Computed values

compound; symmetry; system; theory; remark; result
aluminium niobate; #216; under 6 GPa; r2SCAN meta-GGA; -; calculated VBM–CBM gap 5.70 eV
NbWAl; #107; -; DFT (PBEsol); -; "mean density of states in a window of roughly ±0.2 eV centred on EF 0.496 states/eV per atom; mean carrier speed at the Fermi energy 3.968 10⁵ m/s; arithmetic mean of the Voigt and Reuss shear moduli 92.27 GPa; Hill-averaged Young's modulus 238.7 GPa; elastic modulus C11 288.8 GPa; elastic modulus C12 161.0 GPa"
Pt₄GaSi; #123; -; DFT (PBEsol); -; "bulk resistivity × MFP, basal plane 17.60 10⁻¹⁶ Ω m²; ρ × λ parallel to the c axis 16.84 10⁻¹⁶ Ω m²; Poisson's ratio (Hill) 0.341; polycrystalline longitudinal elastic wave velocity vl 4.526 km/s; vt (polycrystal) 2.222 km/s; θD from elastic constants 297.0 K"
Mn2GaC; C2/m; -; DFT (PBEsol); doubtful: it relaxed to a cell whose proportions differ from the given one's by over 8%; volume per atom 10.7 Å^3/atom
Ga₄NP₂As; #8; under biaxial strain of -1.2% in the (001) plane; HSE06 hybrid DFT; -; calculated VBM–CBM gap 0.42 eV
Ga₄AsPSb₂; #82; uniaxially strained by +1% along [100]; B3LYP; -; frequency of the lowest Γ-point optical mode (negative values denote imaginary frequencies) 75.15 1/cm
Nb₂PtNi; #139; -; N12; -; E_f -0.39 eV atom⁻¹
Cs3RbH4Po4; Imm2; -; DFT (PBEsol); -; volume per atom 34.8 Å^3/atom